At the a hydrogen-like model (on r²SCAN's band mass) level, Ca(Pr) in Pr₂O₂Te (I4/mmm) (remark: 4f levels left out) shows a defect's deepest level, from the nearer band edge of 0.01 eV and a dopant's acceptor level above the valence-band top of 0.01 eV.
At the r²SCAN, against HSE06's band edges level, Hᵢ in Al₂ZnS₄ (Fd-3m) shows a defect's deepest level, from the nearer band edge of 1.13 eV, a defect's donor level, below the conduction-band bottom of 1.13 eV and an interstitial hydrogen's acceptor level above the valence-band top of 2.30 eV.